Computed values

| formula | space group | case | theory | theoretical minimum direct energy gap [eV] | experimental value |
|---|---|---|---|---|---|
| CrSi2 | Fddd | - | revM06 | 2.543 | CrSi2 (P6222): smallest direct gap 0.67 eV (optical absorption) |
| WCl6 | R-3 | under an applied pressure of 4 GPa | rVV10 | 1.288 | - |